formula, space group, system, method, remark, deformation energy ΔE at 15% strain in tension [meV per atom], deformation energy ΔE at 17.5% strain in tension [meV per atom], deformation energy ΔE at 20% strain in tension [meV per atom], deformation energy ΔE at 22.5% strain in tension [meV per atom], deformation energy ΔE at 25% strain in tension [meV per atom], deformation energy ΔE at 27.5% strain in tension [meV per atom]
FLi, Fm-3m, "in tension along [110], other stresses relaxed", r²SCAN, past the first instability in r2SCAN, 55.2, 70.9, 87.3, 104.3, 121.5, 139.0